DFT results

r2SCAN+rVV10 run on free-standing ZrO2 slab (parent phase: monoclinic P21/c, orientation: (001), cation layers: 6), 2×1 cell, bare, 1 Al_Zr + 1 H_i per 54 Å² cell, dopants in the outermost cation layer (remark: not checked against measurements; includes a lasting rearrangement of the host) finished: avg. effective CN of Al = 4.0, ⟨d_bond⟩ of Al = 1.779 Å, average net Bader charge per Al atom = 2.47 e, d_min(Al–H) = 2.36 Å, mean change of the bond vectors well away from the dopants = 0.03 Å